{"compound": "FeSnSi", "space_group": "I4/mmm", "method": "HSE06", "density of states N(E) averaged over approximately EF ± 0.4 eV [states/eV per atom]": 0.220, "DOS spin polarization near EF [%]": 44.15, "highest spin moment of any atom [μB]": 2.459}